Simulation summary

PBEsol+DMFT predicts that Mo₂Si₃C₅ in Imm2 has a largest lasting magnetic moment of any d shell in the paramagnetic regime of 0.193 μ_B, a maximum equal-time d-shell moment of 1.737 μ_B and a ratio of the quasiparticle effective mass to the band mass of 1.140.
PBEsol+DMFT gives Co_{Cr} in Ir₇Cr in Fm-3m (1 of 4 replaced) a largest lasting magnetic moment of any d shell in the paramagnetic regime of 1.066 μ_B and a maximum equal-time d-shell moment of 2.336 μ_B.
PBEsol+DMFT predicts that Fe₃HoBC in P6₃/mmc has a largest lasting magnetic moment of any d shell in the paramagnetic regime of 0.575 μ_B, a maximum equal-time d-shell moment of 1.794 μ_B and a ratio of the quasiparticle effective mass to the band mass of 1.740.
PBEsol+DMFT predicts that Ag₃Ti₂(100) in P4/nmm (5.0-Å-thick slab) has a largest lasting magnetic moment of any d shell in the paramagnetic regime of 0.979 μ_B, a maximum equal-time d-shell moment of 1.903 μ_B and a ratio of the quasiparticle effective mass to the band mass of 1.653.
PBEsol+DMFT gives Co_{Fe} in Fe₂RbTe₃ in C222₁ (1 of 8 replaced) a largest lasting magnetic moment of any d shell in the paramagnetic regime of 2.504 μ_B and a maximum equal-time d-shell moment of 2.759 μ_B.
PBEsol+DMFT predicts that Pd_{Au} in Au₂Nb in P6/mmm (1 of 18 replaced) has a largest lasting magnetic moment of any d shell in the paramagnetic regime of 0.117 μ_B and a maximum equal-time d-shell moment of 1.777 μ_B.
PBEsol+DMFT gives Mn₃ZrHfGe₄ in Fmm2 a largest lasting magnetic moment of any d shell in the paramagnetic regime of 2.114 μ_B and a maximum equal-time d-shell moment of 2.704 μ_B.
PBEsol+DMFT gives Ni substituting for Co (12-fold site) in GdCo9Si2 in I41/amd (1 in 18) a largest lasting magnetic moment of any d shell in the paramagnetic regime of 0.441 μ_B and a maximum equal-time d-shell moment of 1.476 μ_B.
PBEsol+DMFT predicts that GaNi₄Zr₂Sb in C2/m has a largest lasting magnetic moment of any d shell in the paramagnetic regime of 0.070 μ_B, a maximum equal-time d-shell moment of 1.030 μ_B and a ratio of the quasiparticle effective mass to the band mass of 1.188.
PBEsol+DMFT predicts that AuCuNiPt₃Co₂ in P-1 has a largest lasting magnetic moment of any d shell in the paramagnetic regime of 1.609 μ_B, a maximum equal-time d-shell moment of 1.886 μ_B and a ratio of the quasiparticle effective mass to the band mass of 3.888.
PBEsol+DMFT gives CrWB₂(110) in I4₁md (4.3-Å-thick slab) a largest lasting magnetic moment of any d shell in the paramagnetic regime of 0.360 μ_B, a maximum equal-time d-shell moment of 1.980 μ_B and a ratio of the quasiparticle effective mass to the band mass of 1.286.
PBEsol+DMFT predicts that VHf₂C₃ in P-3m1 has a largest lasting magnetic moment of any d shell in the paramagnetic regime of 0.214 μ_B and a maximum equal-time d-shell moment of 1.740 μ_B.
PBEsol+DMFT predicts that PdNiCo₂ in Pmm2 has a largest lasting magnetic moment of any d shell in the paramagnetic regime of 1.262 μ_B, a maximum equal-time d-shell moment of 1.767 μ_B and a ratio of the quasiparticle effective mass to the band mass of 2.965.
PBEsol+DMFT gives Ni_{Pt} in Pd₆Pt₂V in Fmmm (1 of 6 replaced) a largest lasting magnetic moment of any d shell in the paramagnetic regime of 0.632 μ_B and a maximum equal-time d-shell moment of 1.938 μ_B.
PBEsol+DMFT gives Fe₂CuInSe₄ in I-42m a largest lasting magnetic moment of any d shell in the paramagnetic regime of 3.805 μ_B and a maximum equal-time d-shell moment of 3.837 μ_B.
PBEsol+DMFT gives VP2S6 in R3 a largest lasting magnetic moment of any d shell in the paramagnetic regime of 1.172 μ_B, a maximum equal-time d-shell moment of 1.924 μ_B and a ratio of the quasiparticle effective mass to the band mass of 2.154.
PBEsol+DMFT gives NiRh₃(111) in Pm-3m (6.4-Å-thick slab) a largest lasting magnetic moment of any d shell in the paramagnetic regime of 0.505 μ_B, a maximum equal-time d-shell moment of 1.311 μ_B and a ratio of the quasiparticle effective mass to the band mass of 1.723.
PBEsol+DMFT gives Al_{Ti} in TiN (1 of 16 replaced) a largest lasting magnetic moment of any d shell in the paramagnetic regime of 0.102 μ_B and a maximum equal-time d-shell moment of 1.444 μ_B.
PBEsol+DMFT gives Al₂Fe₈Si in C2/m a largest lasting magnetic moment of any d shell in the paramagnetic regime of 1.787 μ_B and a maximum equal-time d-shell moment of 2.300 μ_B.
PBEsol+DMFT gives neutral Bᵢ in Pt₁₄CrMo in P4/mmm (32-atom supercell) a largest lasting magnetic moment of any d shell in the paramagnetic regime of 3.416 μ_B and a maximum equal-time d-shell moment of 3.672 μ_B.
PBEsol+DMFT predicts that Cr₂FeSe₄(110) in C2/m (6.8-Å-thick slab) has a largest lasting magnetic moment of any d shell in the paramagnetic regime of 3.561 μ_B and a maximum equal-time d-shell moment of 3.768 μ_B.
PBEsol+DMFT gives Cu3Au-type Pt₃Cr a largest lasting magnetic moment of any d shell in the paramagnetic regime of 3.361 μ_B and a maximum equal-time d-shell moment of 3.643 μ_B.
PBEsol+DMFT gives GaPt₆Cr in P4/mmm a largest lasting magnetic moment of any d shell in the paramagnetic regime of 3.509 μ_B and a maximum equal-time d-shell moment of 3.760 μ_B.
PBEsol+DMFT predicts that InMoO₄ in C2/c has a largest lasting magnetic moment of any d shell in the paramagnetic regime of 0.674 μ_B, a maximum equal-time d-shell moment of 1.625 μ_B and a ratio of the quasiparticle effective mass to the band mass of 2.317.